First-principles data

| formula | symmetry | case | theory | result |
|---|---|---|---|---|
| MoCu3Te4 | #215 | - | PBEsol+SOC | density of states within about 0.2 eV of the Fermi energy 0.837 states/eV per atom |
| TiFeGa | #107 | at the lattice parameters of VFeGa | DFT (LDA) | density of states within about 0.2 eV of the Fermi energy 1.042 states/eV per atom; Fermi velocity averaged over the Fermi surface 1.908 10⁵ m/s |
| TiTaNiGe5 | #123 | - | vdW-DF | density of states within about 0.2 eV of the Fermi energy 0.573 states/eV per atom |
| Sn2VSe5Te | P3m1 | - | DFT (LDA) | density of states within about 0.2 eV of the Fermi energy 0.526 states/eV per atom; degree of spin polarisation around E_F 57.35 %; highest spin magnetic moment among all atomic sites 1.325 μB |